Calculations on D88 Zr5Si3 with PBE+rVV10L yield a density of states within about 0.4 eV of the Fermi energy of 0.513 states/eV per atom.
Calculations on Cu2Ni2Ir (space group R-3m) (on the lattice of CoNi2Cu2) with revPBE yield a density of states within about 0.2 eV of the Fermi energy of 1.066 states/eV per atom.
With PBE, we obtain for ordered Sn0.1Si0.9 (space group R3m) a lattice parameter a of 3.944 Å, a lattice parameter c of 48.54 Å, a ρ of 2.831 g/cm^3 and an average nearest-neighbor distance ⟨d_NN⟩ of 2.384 Å.
Calculations on Li2Au (space group R3m) with PW91 yield a formation energy from the elements of -0.3 eV per atom.
Calculations on WNb3Se8 (space group Imm2) with PBE+D3(BJ) yield a cell volume per atom of 21 Å³ per atom.
With LDA, we obtain for MoCu (space group P4/mmm) a cell volume per atom of 13 Å³ per atom.
Calculations on HfSiO4 (hafnium silicate) (space group C2) with PBE yield a calculated E_gap of 4.5 eV. Measurements on HfSiO4 (amorphous) find a band gap of 6.0 eV.
Calculations on LaN (lanthanum nitride) (space group Fm-3m) (on the lattice of HoN) with r2SCAN+rVV10 yield a calculated E_gap of 0.0 eV.